DFT results

formula	system	functional	remark	result
substitutional As at the SiO$_{2}$/Si(001) interface, Si site, abrupt interface model	1.69×10¹⁴ atoms/cm²	r2SCAN meta-GGA	energies inside the oxide are probably several eV too high; an idealized interface; this method failed its lab check	E(Si site, interior of Si) − E(main interface site) 0.04 eV; substitutional dopant energy in the sixth silicon atomic layer from the interface, referenced to the primary interface site 0.10 eV; solute energy relative to the main interface site (Si site, third atomic layer on the Si side) 0.22 eV; energy for Si-site substitution in the second atomic layer of Si with respect to the main interfacial site 0.00 eV; relative energy when substituting for Si in the first Si atomic layer (main interface site = 0) 3.21 eV; site energy when replacing silicon in the interior of SiO$_{2}$, with the main interface site taken as zero 6.21 eV
substitutional Zn on Ge or Si sites at the Ge/Si(110) interface	1.59×10¹⁴ atoms/cm²	r2SCAN meta-GGA	-	E(Si site, interior of Si) − E(main interface site) 0.84 eV; energy on the substitutional site in the fifth atomic layer of Si relative to the main interface site 0.82 eV; solute energy relative to the main interface site (Si site, third atomic layer on the Si side) 0.75 eV; energy for Si-site substitution in the second atomic layer of Si with respect to the main interfacial site 0.67 eV; relative energy when substituting for Si in the first Si atomic layer (main interface site = 0) 0.44 eV; relative energy when substituting for Ge in the first Ge atomic layer (main interface site = 0) 0.17 eV
Sc-for-Al or Sc-for-Ga substitution at the heterointerface of Al$_{0.5}$Ga$_{0.5}$As on (001)-oriented GaAs	1.56×10¹⁴ atoms/cm²	r2SCAN meta-GGA	-	site energy when replacing aluminum in the interior of Al$_{0.5}$Ga$_{0.5}$As, with the main interface site taken as zero 0.05 eV; site energy when replacing gallium in the interior of Al$_{0.5}$Ga$_{0.5}$As, with the main interface site taken as zero -0.04 eV
Mg in place of Ge at the interface of GaAs on Ge(110)	1.46×10¹⁴ per cm²	r2SCAN meta-GGA	-	E(Ge site, interior of Ge) − E(main interface site) 0.39 eV; ΔE vs. main interface site (substitutional, Ge atomic layer 4) 0.38 eV; energy for Ge-site substitution in the second atomic layer of Ge with respect to the main interfacial site 0.34 eV; relative energy when substituting for Ge in the first Ge atomic layer (main interface site = 0) 0.00 eV